DFT results

Co$_3$Ni$_2$ [C2/m, monoclinic] by LDA → computed band gap 0.0 eV
PdNiSi2 [Pmn21], -4.5% uniaxial strain along [010], other dimensions held by SevenNet-0 (machine-learned potential) (remark: doubtful: it relaxed to a cell whose proportions differ from the given one's by over 8%) → energy relative to the unstrained cell 19.63 meV/atom, uniaxial stress, positive in tension -10.74 GPa
NiPS$_4$ [C2/m, monoclinic] by rVV10 → magnetic moment 0.1 μB per atom
HfO$_8$TiZr$_2$ [I$\bar{4}$2m, tetragonal], +1.5% [100] uniaxial strain by PBEsol → electron effective mass 2.83 electron masses
Fe$_2$PdPt [P4/mmm, tetragonal] by SCAN → density of states within about 0.2 eV of the Fermi level 0.606 states/eV per atom, mean Fermi velocity 4.918 10⁵ m/s, spin polarisation near the Fermi level -58.14 %, largest spin moment on one atom 3.265 μB
MgHgSe2 [P-4m2] by RPBE → volume 30 Å³ per atom
Ti3Co3Ge2Si [P-6] by optB88-vdW → formation energy -0.6 eV per atom
AlP [R$\bar{3}$m, rhombohedral] by GFN1-xTB (tight binding) → volume 23 Å³ per atom
BrPTi [P$\bar{6}$m2, hexagonal], -0.75% (0001) biaxial strain by r2SCAN+rVV10 → energy relative to the unstrained cell 1.473 meV/atom, mean in-plane stress, positive in tension -1.206 GPa
Hf$_2$Si [I4/mcm, tetragonal] by PBEsol → density 11.75 g/cm³, mean distance to the nearest neighbour 2.705 Å, lattice constant a 6.504 Å, lattice constant c 5.147 Å, mean distance from the Hf site to its 15 nearest neighbours 3.145 Å; vs expt.: density 11.49 g/cm³ (Al2Cu type), a = 6.48, c = 5.21 Å (tetragonal)
Cs$_6$FeNiO$_5$ [Cm, monoclinic] by r2SCAN → magnetic moment 0.2 μB per atom
Al$_6$Ta$_5$Ti [P2/m, monoclinic], P = 12 GPa by PET-OMat-S (machine-learned potential) → volume 16 Å³ per atom